At the PBEsol level, Pd3 S1 (space group Cmcm, no. 63) shows a rigidity modulus of 47 GPa and a Young's modulus of 127 GPa. At the r2SCAN level, Sb2 Se6 Zn3 (space group I-43m, no. 217) shows a mass density of 4.74 g/cm^3, a ΔE vs. competing phases of 11 meV atom⁻¹ and an atomisation energy per atom of 2.83 eV/atom. According to r2SCAN, Y8Si6H7Br8F21 (space group P1) has a mass density of 3.63 g/cm^3 and an atomisation energy per atom of 4.84 eV/atom. At the r2SCAN+rVV10 level, Bi2 Ca2 Cd1 (space group Pm, no. 6) (no spin) shows a volume per atom of 31 A^3/atom. Experimentally, BeCl2 (Ibam) has a formation enthalpy of -489.9 kJ/mol (α', 298 K). At the HSE06+D3 level, α-beryllium dichloride (space group Ibam, no. 72) shows a formation energy from the elements of -1.6 eV/atom. According to r2SCAN+rVV10, pyrite-type zinc diselenide (space group Pa-3, no. 205) has a bulk modulus B0 of 70 GPa. According to r2SCAN, a (121) slab of orthorhombic perovskite SrNbO3 has a surface formation energy of 1.5 J m⁻². At the r2SCAN level, Co5 Pt4 (space group Fm-3m, no. 225) shows a magnetic moment per atom of 1.2 μ_B/atom. At the r2SCAN level, BaB6 (space group Pm-3m) shows a TDDFT absorption depth at 30.4 nm of 54.2 nm, a TDDFT absorption depth at 58.4 nm of 8.7 nm, a reflectance at a wavelength of 30.4 nm from time-dependent density functional theory of 1.02 % and a reflectance at a wavelength of 58.4 nm from time-dependent density functional theory of 10.9 %. According to r2SCANh, Cd1 Li5 Nb1 Rh4 Sc4 Sn5 (space group I-4, no. 82) has a static εr of 29. According to r2SCAN, Ca7 N15 Ta5 Ti3 (space group P2/m, no. 10) has a formation energy from the elements of -1.5 eV/atom. According to r2SCAN+U, F1 O3 V2 (space group Pmma, no. 51) has a volume per atom of 10 A^3/atom. According to HSE06 with spin-orbit coupling where it matters, averaged at 300 K, Pb1 Se2 Sr1 (space group I4_1/amd, no. 141) (carriers: both) has an average hole effective mass (HSE06) of 0.29 m₀. According to r2SCAN+rVV10, Ca2 F2 O2 (space group C2/m, no. 12) has a mass density of 3.18 g/cm^3, a ΔE vs. competing phases of 112 meV atom⁻¹ and an atomisation energy per atom of 5.13 eV/atom. At the AMSET without the carriers' screening of phonons (r2SCAN's bands fitted to HSE06's, with spin-orbit coupling) level, In1 K1 Si1 Te4 (space group I222, no. 23) (temperature: 900, bands: hse06, carriers: electrons, doping: 19) shows an electron mobility at 900 K (AMSET) of 15 cm²/Vs, a second-best-axis μn at 900 K computed with AMSET of 15 cm²/Vs, a polar optical phonon (POP) fraction of intrinsic electron scattering at 900 K of 95 %, a polar optical phonon scattering rate of electrons in the pure crystal at 900 K of 254.0 per ps, an AMSET carrier mobility at an n-type doping level of 10¹⁹ cm⁻³ and T = 900 K of 14 cm²/Vs and an electron conductivity σn at 900 K (10¹⁹ electrons/cm³, AMSET) of 23 S/cm. At the r2SCAN level, Al1 O6 V2 Zr1 (space group R3, no. 146) shows a magnetic moment per atom of 0.0 μ_B/atom.